Q: What does ωB97X-D3(BJ) give for the product complex of the gas-phase protolysis RhCp(CO)2 + N2H4 → Rh(NH2NH)(CO)2 + CpH (in the singlet electronic state)?
A: The entropy at 298 K and 1 bar relative to the separated reactants is -144.0 J/(mol K) and the total Hirshfeld charge on the first reactant's atoms is 0.02 e.

Q: What does DFT-r2SCAN give for Pt substituting for Cu at the (111) coherent twin boundary in Cu (Fm3̄m) (remark: not checked against measurements)?
A: The segregation energy (on the site nearest the fault plane, negative if bound) is 0.000 eV and the segregation energy (on the lowest site near the fault, negative if bound) is -0.005 eV.

Task: estimate the B3LYP-D4/C-PCM result for the second intermediate in the aqueous cleavage of the Si-N bond of Si(NHSiH3)(NH2)2-NH2 (a cluster model of silicon nitride) by acid hydrolysis with H3O⁺ (3 further explicit waters, etchant at 1 mol/L, associative path; at this point: adduct).
Answer: Si-N distance (bond to the leaving group) 2.061 Å, Si-O distance (new bond) 1.756 Å and angle between the new bond and the bond to the leaving group 176 degrees

Task: estimate the HSE06 on r2SCAN geometries result for an O atom (neighbours Ga at 1.89 Å (which has 5 O), In at 2.13 Å (5 O), In at 2.21 Å (6 O); 2.94 Å from the defect) at an O vacancy (charge +1; the missing O was bonded to 3 In and 1 Ga; nearest metals Ga at 1.8 Å, In at 2.3 Å, In at 2.6 Å, In at 2.7 Å and Ga at 3.6 Å) in amorphous In-Ga oxide (In:Ga = 1:1) (remark: not checked against measurements; a learned potential made the glass; this form is never the stable one in HSE06).
Answer: isotropic ¹⁷O hyperfine coupling -53.8 MHz, principal ¹⁷O hyperfine value (smallest in size) -43.6 MHz, principal ¹⁷O hyperfine value (middle in size) -44.6 MHz and principal ¹⁷O hyperfine value (largest in size) -73.3 MHz